{"formula": "CuV", "sg": "Pm-3m, No. 221", "case": "in the VRu lattice", "xc": "HISS", "remark": "without LO-TO splitting", "highest Γ-point phonon frequency [cm⁻¹]": 229}
{"formula": "MoLi2NaF6", "sg": "R-3, No. 148", "case": "+1.5% strain applied along the [0001] axis", "xc": "LC-ωPBE", "remark": "without LO-TO splitting", "highest Γ-point phonon frequency [cm⁻¹]": 532}
{"formula": "B11 AgTi", "sg": "P4/nmm, No. 129", "xc": "EAM (force field)", "remark": "without LO-TO splitting", "highest Γ-point phonon frequency [cm⁻¹]": 258}
{"formula": "CuNaK2F6 elpasolite", "xc": "GGA-PBEsol", "remark": "without LO-TO splitting", "highest Γ-point phonon frequency [cm⁻¹]": 507}
{"formula": "Sn4Ni", "sg": "I4/mmm, No. 139", "case": "(001) in-plane biaxial strain of +1.2%", "xc": "r²SCAN", "remark": "without LO-TO splitting", "highest Γ-point phonon frequency [cm⁻¹]": 163}
{"formula": "GaRu3", "sg": "I4/mmm, No. 139", "xc": "MACE-MPA-0 (machine-learned potential)", "remark": "without LO-TO splitting", "highest Γ-point phonon frequency [cm⁻¹]": 155}
{"formula": "Zn5RhCa", "sg": "P4/mmm, No. 123", "xc": "SevenNet-l3i5 (machine-learned potential)", "remark": "without LO-TO splitting", "highest Γ-point phonon frequency [cm⁻¹]": 205}
{"formula": "Ga5InSe5S", "sg": "Cm, No. 8", "case": "at p = 4 GPa", "xc": "rVV10", "remark": "without LO-TO splitting", "highest Γ-point phonon frequency [cm⁻¹]": 323}